P_C (site 4 of 6) in monoclinic SnSi5C6 in Cm (1/12 substitution) was studied in rVV10 (remark: doubtful: it includes the strain energy of another functional's geometry), where its ΔE_sub equals 2.75 eV.
Se_As in cubic boron arsenide (1/16 substitution) was studied in PBE+D3(BJ) (remark: doubtful: it includes the strain energy of another functional's geometry), where its ΔE_sub equals 1.72 eV.
Within DFT-PBEsol, Sn_Ge in orthorhombic Si4C3Ge in Amm2 (1/4 substitution) is found to have a ΔE_sub of 2.08 eV.
O_N (next to 3 La and 3 Y) in trigonal LaY2N3 (lanthanum yttrium nitride) in P-3m1 (1/12 substitution) was studied in WC (remark: doubtful: it includes the strain energy of another functional's geometry), where its ΔE_sub equals -3.51 eV.